Computed values

Zn$_{2}$GeTe$_{4}$ in I$\bar{4}$, temperature: 300 / Boltzmann equation in PET-MAD, on a structure that the potential relaxed and DFT didn't / relative weight of the Wigner coherence term in κ$_{lat}$ at 300 K (BTE with an ML interatomic potential) 0.76 % / 4ph share of the total scattering rate of heat-carrying phonons at 300 K (phonon BTE with an ML potential) 7.1 % / Λ$_{50}$ at 300 K (phonon BTE, MLIP) 86.6 nm / lattice contribution to the a-axis thermal conductivity at 300 K (MLFF + BTE) 6.21 W/(m K) / lattice contribution to the thermal conductivity along b at 300 K (Boltzmann transport, ML interatomic potential) 6.21 W/(m K) / c-axis lattice thermal conductivity at 300 K from the Boltzmann transport equation with a machine-learned potential 5.01 W/(m K)
lutetium copper zinc arsenide (LuCuZnAs$_{2}$) in P2/m, (001) face / r2SCAN / E$_{surf}$ 0.54 J/m²
TiCuGdLaO$_{6}$ in P2$_{1}$ / r2SCAN+U / lowest zone-center optical phonon frequency 72 1/cm
Lu6HfO11 in Cmc21 / PBE0 / formation energy from the elements -3.64 eV per atom
BaSrHgGe in F-43m / r2SCAN / modulus of rigidity (G) 22 GPa / Young's modulus 55 GPa
Ruddlesden-Popper Ba2SnO4 in I4/mmm, bands: hse06, direction: fastest, kelvin: 300, field: 100, length: 50 / ensemble Monte Carlo (on r2SCAN's valleys corrected by HSE06) / peak electron drift velocity 1.68 10⁷ cm/s / applied field needed to bring electrons to 90% of their highest drift velocity 450 kV/cm / (v$_{peak}$ − v$_{d}$(2E_peak))/v$_{peak}$ for electrons 18 % / v$_{drift}$ (electrons, F = 100 kV/cm) 0.63 10⁷ cm/s / electron ⟨E⟩ at 100 kV/cm 0.047 eV / mean electron velocity over the first 50 nm of travel (E = 100 kV/cm) 0.61 10⁷ cm/s
calcium titanium tantalum nitride (Ca$_{2}$TiTa$_{2}$N$_{5}$) in R3m / r2SCAN / bulk modulus K 225 GPa
strontium peroxide in P3$_{1}$21, gap: G0W0 / the Bethe-Salpeter equation (on r2SCAN's bands) / BSE binding energy of the lowest singlet exciton 2.559 eV / first bright exciton energy above S$_{1}$ 0.000 meV / energy of the first non-dark singlet exciton relative to the lowest singlet 0.000 meV / total oscillator strength of the lowest bright exciton 0.11 per nm³ / oscillator strength of the first bright exciton along its strongest polarization direction 0.2 per nm³ / exciton singlet–triplet splitting 1121.6 meV
rhenium aluminum silicide (ReAlSi) in Fdd2, carriers: electrons, per-atom: 0.02 / r2SCAN / superconducting critical temperature T$_{c}$ with 0.02 added electrons per atom in r2SCAN 0.0 K / r2SCAN superconducting transition temperature from anisotropic theory with 0.02 added electrons per atom 0.0 K / electron-phonon coupling strength calculated with r2SCAN for 0.02 added electrons per atom 0.25 / logarithmic average phonon frequency ω$_{log}$ at a doping of 0.02 electrons per atom in r2SCAN 21.2 meV
Sr4Mn3O10 in Cmce / r2SCAN+U / magnetization M 0.00 μB per atom
Al$_{3}$MnSb$_{3}$Se in Pmm2, wavelength: 248 / HSE06 / n(248 nm, HSE06) 2.77 / optical birefringence at a wavelength of 248 nm based on the HSE06 electronic structure 0.226
Ta-Mo compound TaMo in Imma, (010) face / r2SCAN / E$_{surf}$ 2.99 J/m²